Au diffusion along the Σ11 [1-10] symmetric tilt boundary with a (113) boundary plane in fcc Rh
functional: DFT (r2SCAN)
remark: this method missed its lab check
activation energy Q for diffusion parallel to [1-10], incl. any defect formation: 2.48 eV
activation energy Q for diffusion parallel to [33-2], incl. any defect formation: 3.29 eV
activation energy in the easiest direction minus the bulk value: -0.96 eV
activation enthalpy of s·δ·Dgb relative to volume diffusion, lowest-energy direction: -1.29 eV

diffusion of Si along the (10-13)[1-210] symmetric tilt GB in hcp Ru
functional: DFT (PBEsol)
remark: the same calculation in r2SCAN missed its lab check
activation energy Q for diffusion parallel to [1-210], incl. any defect formation: 3.31 eV
activation energy Q for diffusion parallel to [30-3-2], incl. any defect formation: 4.81 eV
activation energy in the easiest direction minus the bulk value: -1.31 eV
activation enthalpy of s·δ·Dgb relative to volume diffusion, lowest-energy direction: -2.04 eV